Simulation summary

Calculations on the vacancy–scandium complex (Va_O–Sc_Hf) in ordered Hf0.5Zr0.5O2 (space group No. 7) (polar orthorhombic phase, Hf and Zr in alternate (001) planes, charge +1, on the O site with 2 Hf at 2.04 to 2.13 Å and 1 Zr at 2.17 Å) with DFT-r2SCAN (remark: such values missed their lab check, which had only other elements; the frozen core may make Hf's shifts 10 to 20% too large) yield an initial-state Hf 4f binding-energy shift from the perfect crystal (one atom 3.2 Å from the defect's centre) of 0.08 eV.